First-principles data

polar orthorhombic hafnium oxide in Pca21, #29, Ti_Hf–F_O center, in its lowest form at each charge | HSE06 (remark: not checked against measurements) | relaxation volume (charge 0): -1.0 Å³
wurtzite gallium nitride in P63mc, #186, Mg_i center, in the lowest form on its migration path | HSE06 (remark: a rival form or path lies close; not checked against measurements) | relaxation volume (charge +2, Fermi level at the valence band top): 10.9 Å³ | relaxation volume (charge +2, Fermi level at the conduction band bottom): 23.1 Å³
B4 zinc oxide, N_i center, in its lowest form at each charge | HSE06 (remark: not checked against measurements) | relaxation volume (charge 0): 12.1 Å³ | slope of the formation energy with tensile biaxial strain in the (001) plane (charge 0): -130 meV/% | slope of the formation energy with tensile strain under uniaxial stress along [100] (charge 0, minimum over orientations): -48 meV/% | slope of the formation energy with tensile strain under uniaxial stress along [100] (charge 0, maximum over orientations): -14 meV/%
argutite (germanium dioxide), Zn_Ge center, in its lowest form at each charge | HSE06 (remark: not checked against measurements) | relaxation volume (charge -2, Fermi level at the valence band top): 8.1 Å³ | relaxation volume (charge -2, Fermi level at the conduction band bottom): -8.8 Å³ | slope of the formation energy with tensile biaxial strain in the (001) plane (charge -2, Fermi level at the valence band top): -153 meV/% | slope of the formation energy with tensile strain under uniaxial stress along [100] (charge -2, Fermi level at the valence band top): -42 meV/%
Si2N2O in Cmc21, Zn on Si's site, in its lowest form at each charge | HSEsol (remark: not checked against measurements) | relaxation volume (charge -2, Fermi level at the valence band top): 14.4 Å³ | relaxation volume (charge -2, Fermi level at the conduction band bottom): -4.5 Å³ | slope of the formation energy with tensile biaxial strain in the (001) plane (charge -2, Fermi level at the valence band top): -224 meV/% | slope of the formation energy with tensile strain under uniaxial stress along [100] (charge -2, Fermi level at the valence band top): -123 meV/%
baddeleyite (zirconia), V_Zr center, in its lowest form at each charge | r²SCAN (remark: not checked against measurements) | relaxation volume (charge -4, Fermi level at the valence band top): 9.8 Å³ | relaxation volume (charge -4, Fermi level at the conduction band bottom): 9.3 Å³ | slope of the formation energy with tensile biaxial strain in the (001) plane (charge -4, Fermi level at the valence band top): -272 meV/% | slope of the formation energy with tensile strain under uniaxial stress along [100] (charge -4, Fermi level at the valence band top): -182 meV/%
4H-silicon carbide, F_i–Cl_C center, in its lowest form at each charge | HSE06 (remark: not checked against measurements) | relaxation volume (charge +1, Fermi level at the valence band top): 18.9 Å³ | relaxation volume (charge +1, Fermi level at the conduction band bottom): 19.3 Å³ | slope of the formation energy with tensile biaxial strain in the (001) plane (charge +1, Fermi level at the valence band top): -504 meV/% | slope of the formation energy with tensile strain under uniaxial stress along [100] (charge +1, Fermi level at the valence band top, minimum over orientations): -223 meV/% | slope of the formation energy with tensile strain under uniaxial stress along [100] (charge +1, Fermi level at the valence band top, maximum over orientations): -177 meV/%
c-silicon, Tc_Si center, in its lowest form at each charge | r²SCAN | relaxation volume (charge -1, Fermi level at the valence band top): -0.6 Å³ | relaxation volume (charge -1, Fermi level at the conduction band bottom): 2.2 Å³ | slope of the formation energy with tensile biaxial strain in the (001) plane (charge -1, Fermi level at the valence band top): 5 meV/% | slope of the formation energy with tensile strain under uniaxial stress along [110] (charge -1, Fermi level at the valence band top): 2 meV/%